First-principles data

With r2SCAN0, we obtain for Y2BaS2Se2 in Cccm a calculated bandgap of 3.98 eV.